According to DFT (r2SCAN), an O atom (bonded to 1 In, 1 Ga and 1 Zn; 3.14 Å from the defect) at an O vacancy (charge 0; the missing O was bonded to 1 In, 1 Ga and 1 Zn; nearest metals Ga at 1.6 Å, In at 2.4 Å, Zn at 2.5 Å, Zn at 2.8 Å and In at 3.0 Å) in a-InGaZnO4 model prepared by cooling at 270 K/ps (remark: such values missed their lab check; a learned potential made the glass; it may ionize in a larger cell) has a quadrupole coupling C_Q of ¹⁷O of 3.86 MHz and a field-gradient asymmetry η of 0.68.